Simulation summary

Compound	Space group	Case	Functional	Remark	Result
a single Ag adatom at an A step (with a square microfacet) of Rh(111)	-	-	RPBE	-	energy at the step's foot relative to the terrace -0.483 eV
substitutional Zn at the Ir site of the Σ5 (310)[001] symmetric tilt grain boundary in CsCl-type IrAl	-	A = 0.85 nm² per solute	DFT-PBEsol	not checked against measurements	Rice-Wang change in the work of separation per solute atom (negative if embrittling) (solute at its most stable site on either fracture surface) -1.04 eV
interstitial O near the interface of amorphous Al2O3 on bixbyite In2O3(001)	-	0.4 Å into the amorphous Al2O3 from interface 2, bonded to 2 Al + 1 In at charge +2, bonded to 4 Al at charge -2, Fermi level at the VBM of bixbyite In2O3, against O2 molecules	DFT-r2SCAN	one site in one model; the defect moves or rebonds away from this site; its depth differs with its charge; not checked against measurements	formation energy (charge +1) 0.73 eV; formation energy (charge -1) 2.61 eV
protonolysis reaction InH₂Cl(g) + H₂(g) → InH₃(g) + HCl(g)	-	-	transition-state theory with Eckart tunneling on PW6B95-D3(BJ)//ωB97X-D3(BJ)	the same calculation in ωB97M-V missed its lab check on rates	log10 of the rate constant in cm³ molecule⁻¹ s⁻¹ (100 °C, high-pressure limit) -28.8; log10 of the rate constant in cm³ molecule⁻¹ s⁻¹ (200 °C, high-pressure limit) -25.2; log10 of the rate constant in cm³ molecule⁻¹ s⁻¹ (300 °C, high-pressure limit) -22.8; log10 of the rate constant in cm³ molecule⁻¹ s⁻¹ (400 °C, high-pressure limit) -21.1
borophosphosilicate glass with three B and two P to 14 Si (modelled as Si28B6P4O75)	-	reaction P=O + H2 → P(H)-OH of one molecule with one P=O bond, at one 1.46 Å bond picked for a low transition state, with the attacked P bonded to O at 1.46, O at 1.56, O at 1.57 and O at 1.58 Å, and the double bond's O to 1 P, at the transition state	r2SCAN+rVV10	the glass is a bond-switching model; other bonds change too; the highest of 2 saddles	imaginary wavenumber with the rest of the glass held still 401 cm-1; distance from the attacked P to the double bond's O 1.52 Å; distance from the attacked P to the molecule's attacking H 2.66 Å; distance from the molecule's attacking H to the transferred H 1.04 Å; distance from the double bond's O to the transferred H 1.18 Å
clean monoclinic HfO₂(-111) surface	-	Cl atom (in Cl5W; bonded to W; Cl-W 2.26 Å; one of 2 alike) of reacted WCl6 (split into Cl5W (on Hf and O) and Cl (on Hf)), 0.76 nm⁻² coverage	PBEsol ΔSCF on r2SCAN+rVV10 geometries	not checked against measurements; other products may be lower; less sure, as electrons probably drifted into a level that the hole pulls down	core-level Cl 2p3/2 binding-energy shift (relative to Cl bonded to W in gaseous WCl6) -1.17 eV
aqueous conversion of [CeCl2(OH)(H2O)4]⁺ (pentagonal bipyramidal, singlet) to [CeCl2(OH)(H2O)5]⁺ (dodecahedral, singlet)	-	reaction balanced with liquid water	PBE0-D3(BJ)/SMD//B3LYP-D4 with no outer waters	not checked against measurements	standard Gibbs energy change at 25 °C 13.8 kJ/mol
adsorbed Co(CH₂CHCH₂)(CO)₃ splitting into adsorbed Co(CH₂CHCH₂)(CO)₂ and adsorbed CO on the Si-terminated (111) facet of CoSi₂, precovered with 5.4 CH₃ nm⁻²	-	surface cell area 1.49 nm²	RPBE//rev-vdW-DF2	the surface itself rearranges; any barrier to entering the layer is left out; only an estimate, as no saddle converged	energy of the transition state relative to the gas-phase reactant 1.58 eV
second intermediate in the aqueous cleavage of the Zr-O bond of ZrF3-OSi(OH)3 (a cluster model of a silicate of Zr) by F⁻	-	3 further explicit waters, etchant at 1 mol/L, a path on which the metal first binds the new group; at this point: with the bond whole and a new group other than water on the metal	ωB97M-V/SMD//B3LYP-D4	-	Zr-O Wiberg bond order (bond to the leaving group) 0.30; intrinsic atomic orbital charge on the central Zr 1.86 e; intrinsic atomic orbital charge on the leaving O -0.87 e
Ge_3≡Ge• with added OH near the interface of SiO₂ on Ge(001)	-	Ge side of interface 2, d = 1.0 Å	HISS	one site in one model; the site was built around H, so may be tight; a lower structure may be missing; its depth differs with its charge; not checked against measurements	binding energy (positive if bound) relative to a free OH radical (charge 0 before and after) 3.63 eV; binding energy (positive if bound) relative to a free OH radical (Fermi level at the VBM of Ge) 3.63 eV; binding energy (positive if bound) relative to a free OH radical (Fermi level at mid-gap of Ge) 3.36 eV; binding energy (positive if bound) relative to a free OH radical (Fermi level at the CBM of Ge) 2.90 eV
bare Ag(111) surface	-	band of the rock of CH3 bonded to Si (the highest in wavenumber of 3 such; 3 modes per cell) at the reacting site after the step SiMe3(NMe2) → SiMe3* + NMe2*, cell area 1.2 nm²	rev-vdW-DF2	not checked against measurements; the product may have lower forms	infrared intensity (per cell, field normal to the surface) 57 km/mol
zinc-blende GaAs	-	vacancy–N complex (v_{Ga}–N_{As}), lowest formation energy configuration for each q	DFT-r2SCAN	the spin is unsure	lowest principal value of the elastic dipole (positive if it expands the crystal) (charge -1, Fermi level at the valence band top) -19.1 eV; middle principal value of the elastic dipole (positive if it expands the crystal) (charge -1, Fermi level at the valence band top) -19.1 eV; highest principal value of the elastic dipole (positive if it expands the crystal) (charge -1, Fermi level at the valence band top) -4.1 eV
the reaction Mo((CH3)3CN)2(N(CH3)2)2* → Mo((CH3)3CN)2(CH3NCH2)(N(CH3)2)* + H* on Mo(321) precovered with 5.4 Al per nm²	-	1.67 nm² cell	RPBE//rev-vdW-DF2	the clean surface's value is doubtful	energy of the transition state less that on the clean surface, both relative to the gas 1.30 eV
clean β-Si₃N₄(0001) surface	-	O atom (bonded to C, and to Si of the surface; accepting an H bond from O) of intact adsorbed hexafluoroacetylacetone (enol), 0.67 nm⁻² coverage	HSE06 ΔSCF on r2SCAN+rVV10 geometries	its lab check passed, but had no case like this; the surface is metastable, as it has a lower form; at best metastable, as a reacted form is lower	core-level O 1s binding energy (from the vacuum level of the adsorbate-free surface, calibrated to one measured line) 538.16 eV
VSi2	P6222	antisite disorder, long-range order parameter 0.50, where 1 is ordered and 0 random, begun with parallel moments, atoms at rest, averaged over directions, two spin channels in parallel	r2SCAN + Kubo-Greenwood on PBEsol geometries	not checked against measurements; spin mixing could raise it; the host has few or slow carriers, so it may be off severalfold; the lattice partly rebuilt itself on relaxing; a cell changed shape, which a film might not allow; this functional tends to overestimate metals' moments	residual resistivity 208 μΩ cm
monoclinic Ga₂O₃	-	Os-for-Ga substitution, charge +1, spin 1, on the Ga site with 6 O at a mean 2.00 Å, about Cs symmetry, nucleus: Ga with 4 O at 1.82 to 1.90 Å, 3.36 Å from the atom with the most spin	PBEsol on HSE06 geometries	-	quadrupole coupling eQVzz/h of ⁶⁹Ga 21.0 MHz; net spin on the atom (in its Voronoi cell) 0.008 electrons
amorphous Ta₂O₅ with one added Ge atom	-	charge state +4, E_F at midgap, averaged over the lowest-energy site of each cell	DFT-r2SCAN	not checked against measurements; a learned potential made the glass	solution energy (against bulk Ge) -1.25 eV; solution energy (against a free Ge atom) -5.13 eV
cubic Y₂O₃	#206	N–Ge complex (N_{O}–Ge_{Y}), charge +1, C1 symmetry, local vibrational mode: the highest of 4	DFT-r2SCAN	its lab check passed, but had no case like this	isotope shift of the harmonic wavenumber (¹⁵N in place of ¹⁴N at the defect's N) -4.4 cm-1
TaSi2	P6222	free-standing 1.09 nm thick (0001) film, 5 atomic layers, 300 K, current along [10-10]	PBEsol + non-self-consistent spin-orbit coupling on rescaled r2SCAN geometries	not checked against measurements	ballistic conductance per width 7.63 G₀/nm; ballistic conductance per cross-sectional area 0.542 ×10¹⁵ S/m²; ratio to the bulk's ballistic conductance per area 1.51; ratio to the bulk's conductivity (at the same constant relaxation time) 1.10
Cl_O defect in a-Ga-Zn-O (Ga/Zn = 2/1)	-	site-averaged, E_F at the CBM, relative to ½Cl₂ and ½O₂	DFT-HSE06	a learned potential made the glass; not checked against measurements	formation energy (charge +1) 2.58 eV
zinc-blende GaSb	#216	Cu-for-Ga substitution, spin magnetic moments of 1 and 0 μB in charge states -1 and -2, respectively	DFT-HSE06	depends on the cell's size; such values missed their lab check	emission width at 0 K (electron capture at charge -1) 0.06 eV; emission width at 0 K (hole capture at charge -2) 0.05 eV
the reaction AlCl3* → AlCl2* + Cl* on Al/Ni-terminated NiAl(110) precovered with 2.4 dmap per nm²	-	1.64 nm² cell, dmap: 1-dimethylamino-2-propoxide	harmonic transition-state theory on optB88-vdW//rev-vdW-DF2	the same calculation in rev-vdW-DF2 missed its lab check on clean surfaces' barriers; the layer has a lower arrangement that the search missed; the saddle has no imaginary mode on a rigid slab; the layer rearranges into a higher form than its reference, and a lower one may exist; any barrier to entering the layer is left out; may be too fast, as any rise to the separated fragments isn't counted	log10 of the reaction probability per collision from the gas (300 °C, if the layer doesn't block it) 0.0
a single S adatom on Ta(110)	-	-	transition-state theory on r2SCAN+rVV10	this method missed its lab check on barriers	rate per path of hopping in the easiest direction (25 °C) 2.8 s⁻¹; rate per path of hopping in the easiest direction (100 °C) 740 s⁻¹; rate per path of hopping in the easiest direction (250 °C) 440000 s⁻¹; rate per path of hopping in the easiest direction (400 °C) 1.5e+07 s⁻¹
C-doped AlAs (F-43m, 6.8×10²⁰ cm⁻³, 3.12% of Al sites substituted)	-	non-SOC calculation, ordered array of neutral impurities, host at its undoped r2SCAN lattice constants	LAK on r2SCAN geometries	not checked against measurements	computed change in the band gap on doping (between the host-like band edges) -0.046 eV
reaction Ru(tmm)(CO)3* → Ru(CH2C(CH)CH2)(CO)3* + H* on Al/Ru-terminated RuAl(110)	-	tmm: trimethylenemethane	harmonic transition-state theory on optB88-vdW//rev-vdW-DF2	the same calculation in rev-vdW-DF2 missed its lab check on barriers; a pose with a barely broken bond is lower	log10 of the forward rate constant in s⁻¹ (200 °C) 9.8; log10 of the forward rate constant in s⁻¹ (300 °C) 10.3; log10 of the forward rate constant in s⁻¹ (400 °C) 10.7
N₂O* on Ru(0001) with C5H5 preadsorbed at 1.9 nm⁻²	-	surface cell area 1.59 nm²	rev-vdW-DF2	this method missed its lab check on clean surfaces	adsorption energy (negative if bound) -1.50 eV
amorphous In-Ga-Zn-O (In:Ga:Zn = 3:1:2)	-	O atom (bonded to 3 In and 1 Zn; to 2 In and 2 Zn without the defect; 2.78 Å from the defect) at two interstitial H from a split H2 (charge 0; as one H on metal and a hydroxyl; the metals nearest to either H are Zn at 1.6 Å, Zn at 1.9 Å, Ga at 2.3 Å, Zn at 2.5 Å and In at 2.7 Å)	DFT-r2SCAN	not checked against measurements; a learned potential made the glass; includes a lasting rearrangement of the glass; with the core hole its sign may differ	initial-state O 1s binding-energy shift (relative to its element's mean in the defect-free film) -0.37 eV; initial-state O 1s binding-energy shift (relative to the same atom without the defect) -0.10 eV
monoclinic ZrO₂	#14	vacancy–Cl complex (v_{O}–Cl_{O}), charge +2, spin 1/2, on the O site with 3 Zr at a mean 2.09 Å and the O site with 3 Zr at a mean 2.09 Å, about C1 symmetry, nucleus: O with 4 Zr at 2.09 to 2.27 Å, 2.09 Å from the atom with the most spin	r2SCAN on HSE06 geometries	in a test radical the isotropic part was over 25% off the all-electron value	isotropic ¹⁷O hyperfine coupling a -7.25 MHz; axial ¹⁷O hyperfine coupling b (A∥ = a + 2b) -1.65 MHz
hydroxylated alpha-Al₂O₃ (0001) carrying 15.3 × 10¹⁴ bridging OH/cm²	-	band of the O-H stretch of OH bonded to two Al (one mode per cell) at the reacting site after the step O-SiMe3* + TiCl4 → O-TiCl3* + SiMe3Cl (earlier: SiMe3(NMe2) binds at O-H and loses NMe2 as HNMe2), cell area 1.4 nm²	r2SCAN+rVV10	not checked against measurements; the product may have lower forms	infrared intensity (per cell, field normal to the surface) 17 km/mol
zinc-blende BP	#216	Cu interstitial defect, q = +1	HSE06 (partly with r2SCAN force constants) + T-matrix	not checked against measurements	lowest resonant phonon-scattering frequency (sharp or broad, from the scattering phase shifts) 4.0 THz
dissociation of adsorbed SiH₂OCH(CH₃)₂ into adsorbed SiHOCH(CH₃)₂ and H on the Si/Ti-terminated Ti₅Si₃(0001) surface	-	-	rev-vdW-DF2	this method missed its lab check; the program warned about an electronic state; the barrier may be too low, as DFT didn't follow the whole path	activation barrier from the adsorbed reactant 0.65 eV
NbAs	#109	unsupported 1.73-nm-thick nanosheet with (100) faces, made, at 300 K, for charge transport in the [010] direction in a slab of 10 atomic planes	PBEsol on rescaled r2SCAN geometries	not checked against measurements; functionals differ widely on its moments; very sensitive to the Fermi level	ballistic conductance per width 4.12 G₀/nm; ballistic conductance per cross-sectional area 0.186 ×10¹⁵ S/m²; ratio to the bulk's ballistic conductance per area 3.42; ratio to the bulk's conductivity (at the same constant relaxation time) 1.35